Calculated properties

Within linear response in r2SCAN, V<sub>2</sub>TaC (#63) is found to have an electron-phonon coupling λ of 0.22.

Within r2SCAN+rVV10, a (31-1)-oriented surface of Sc<sub>3</sub>Se<sub>2</sub>S<sub>2</sub> (#12) is found to have a surface energy of 0.7 J/m².

TaTi<sub>4</sub>C<sub>4</sub> (#87) was studied in the Boltzmann equation for a metal (on r2SCAN's electron-phonon coupling, with PBEsol's spin-orbit correction), where its mean free path of electrons at 300 K in r2SCAN, with any correction for spin-orbit coupling equals 5.0 nm, its phonon-limited resistivity at 300 K in r2SCAN, with any correction for spin-orbit coupling equals 31.43 μΩ cm, its resistivity at 300 K of a square wire 8 nm wide in r2SCAN, with any correction for spin-orbit coupling equals 42.2 μΩ cm, its Drude lifetime of the electrons at 300 K in r2SCAN, with any correction for spin-orbit coupling equals 11.3 fs, its ratio of the highest to the lowest resistivity by direction in r2SCAN, with any correction for spin-orbit coupling equals 1.50 and its phonon-limited resistivity at 300 K along the best direction in r2SCAN, with any correction for spin-orbit coupling equals 27.94 μΩ cm.

A (151)-oriented surface of C49 TiSi<sub>2</sub> (#63) was studied in r²SCAN, where its work function equals 4.4 eV. In experiments on TiSi2 (Fddd), the work function is 3.95 eV.

CsCu4Se3 (P4/mmm) was studied in r²SCAN, where its formation energy equals -0.5 eV per atom.

sulvanite-type TaCu<sub>3</sub>Se<sub>4</sub> was studied in r²SCAN, where its magnetic moment equals 0.0 μB per atom.

Within r2SCAN with independent particles and r2SCANh's gap, at long wavelengths, ZnLuRbSe<sub>3</sub> (#63) (gap: own, wavelength: 589, thickness: 500) is found to have a long-wave refractive index by independent particles of 2.267 and a long-wave birefringence by independent particles of 0.122.

Pd<sub>4</sub>Ba<sub>3</sub>Sb<sub>4</sub> (#12) was studied in r²SCAN, where its magnetic moment equals 0.0 μB per atom.

Within r²SCAN, Pd<sub>4</sub>Ge (#2) is found to have a formation energy of -0.3 eV per atom.

Ga<sub>2</sub>ZnTi (#123) was studied in r²SCAN, where its product of λ and the phonons' mean square energy in r2SCAN, with any correction for spin-orbit coupling equals 114 meV² and its logarithmic mean energy of the phonons that couple equals 22.6 meV.

Within r2SCAN+rVV10, a (103)-oriented surface of Cu<sub>2</sub>TlTe<sub>2</sub> (#139) is found to have a work function of 4.8 eV.

Y<sub>2</sub>O<sub>2</sub>Se (#164) was studied in r2SCAN with independent particles and HSE06's gap, where its Abbe number equals 23.6, its spread of the onset of absorption between polarisations equals 0.29 eV, its electronic permittivity by independent particles equals 5.00, its limiting solar efficiency of a film 500 nm thick equals 0.2 % and its absorption coefficient at 589 nm equals 0.00 per μm.

Within r²SCAN, Ir<sub>4</sub>MgTm<sub>3</sub> (#166) is found to have a formation energy of -0.9 eV per atom.

Pb<sub>2</sub>Pd<sub>3</sub>P (#36) was studied in the Boltzmann equation for a metal (r2SCAN, scaled by Ziman's formula, with PBEsol's spin-orbit correction), where its phonon-limited resistivity at 77 K by Ziman's formula equals 7.86 μΩ cm.

Within r2SCAN, from the Fermi surface, Sn<sub>4</sub>Ni<sub>3</sub> (#12) is found to have a mean plasma frequency of 4.84 eV.

A (112)-oriented surface of Ga<sub>5</sub>Zr<sub>3</sub> (#63) was studied in r²SCAN, where its surface energy equals 1.6 J/m².